Calculations on In5Al2N3P4 (space group R3m) with PET-OMAD-S (machine-learned potential) yield a heat of formation of -0.12 eV atom⁻¹. With r²SCAN, we obtain for Zr6Sn3N2 (space group C2/m, No. 12) a calculated density of 7.263 g/cc, a mean NN distance of 2.472 Å, an a-axis lattice constant of 5.791 Å, a b lattice parameter of 10.06 Å, a c-axis lattice parameter of 7.548 Å and a conventional-cell β of 104.4 °. Calculations on BaVAs2O8 (space group C2/m, No. 12) (+1% equibiaxial strain in (001), other strain components zero) with r²SCAN yield a calculated E_g of 0.62 eV. With DFT-LDA, we obtain for KNaTa2O6 (space group Amm2, No. 38) (remark: doubtful) a reciprocal of the direction-averaged inverse hole effective mass of 1.518 m₀. With GGA-PBEsol, we obtain for Fe2PtPd4Ni5 (space group Pm) a volume of 12.5 Å^3/atom. Calculations on Co5Pt2Pd (space group R3m, No. 160) (alternating spin-up and spin-down (11-20) planes) with GGA-PBEsol yield a volume of 12.3 Å^3/atom. Calculations on MgTa2O6 (space group P42/mnm) with TPSS yield a m_e* of 1.47 m₀. With r²SCAN, we obtain for ScInAlN3 (space group P3m1) (-2.4% uniaxial strain along [0001]) an a-axis lattice constant of 3.423 Å, a c-axis lattice parameter of 15.81 Å, a calculated density of 4.738 g/cc, a mean NN distance of 2.006 Å, a shortest In–neighbor distance in the first coordination shell of 2.105 Å and a longest In–X distance (X = first-shell neighbor) of 2.211 Å. With r²SCAN, we obtain for In5Ga3P8 (space group C2/m, No. 12) a heat of formation of -0.06 eV atom⁻¹. With r²SCAN, we obtain for Cu5NiAl6 (space group Cmmm, No. 65) a volume of 12.6 Å^3/atom. With GGA-PBEsol, we obtain for Zr2AlC MAX phase (space group P6_3/mmc, No. 194) a volume of 17.0 Å^3/atom. With r²SCAN, we obtain for VSnTeS2Se (space group Cm, No. 8) a D(E) averaged from about 0.4 eV below to about 0.4 eV above E_F of 0.450 states/eV per atom, a spin polarization P close to the Fermi level of 41.27 % and a largest on-site spin moment of 1.452 Bohr magnetons. Calculations on Sr3MoO6 (space group P21/c) (at 4 GPa) with r²SCAN yield a volume of 14.3 Å^3/atom. With SevenNet-0 (machine-learned potential), we obtain for TaCuSi (space group P6_3/mmc, No. 194) a heat of formation of -0.22 eV atom⁻¹. With r²SCAN, we obtain for Zr2OsCo (space group R-3m, No. 166) (-3% equibiaxial strain in (110)) (remark: not the ground state) a D(E) averaged from about 0.4 eV below to about 0.4 eV above E_F of 0.511 states/eV per atom, a largest on-site spin moment of 1.540 Bohr magnetons, an E(ε) − E(0) of 30.20 meV per atom and an avg. in-plane stress (+ = tension) of -9.816 GPa. With OFR2, we obtain for RbPbRhF6 (space group F-43m, No. 216) (at p = 2 GPa) a volume of 13.9 Å^3/atom. Calculations on Bi3SbSe2Te4 (space group Pm) with r²SCAN+D3(BJ) yield a volume of 32.5 Å^3/atom. Calculations on Ga3AlPBi3 (space group Pmm2, No. 25) with r²SCAN+SOC yield a volume of 28.9 Å^3/atom. With r²SCAN, we obtain for Al2PSb (space group I-42d, No. 122) (uniaxial strain ∥ [100]: -2.4%, transverse dimensions constant) a m_e* of 0.34 m₀. With GGA-PBEsol, we obtain for TaZn3 (space group P-6m2, No. 187) a volume of 15.2 Å^3/atom. Calculations on Ti2Ag (space group I4/mmm, No. 139) (-2.25% axial strain in the [001] direction) with EAM (force field) yield an E(ε) − E(0) of 1.378 meV per atom and a uniaxial stress σ (positive in tension) of -0.951 GPa. With GGA-PBEsol, we obtain for InVO4 (space group I41/a) (+4.5% shear strain between [100] and [001]) (remark: doubtful) a reciprocal of the direction-averaged inverse hole effective mass of 1.857 m₀. Calculations on SnIr3O8 (space group Immm) with HSE yield a heat of formation of -0.93 eV atom⁻¹. Calculations on Ge7Se6Te (space group C2/m) with r²SCAN yield a volume of 22.8 Å^3/atom.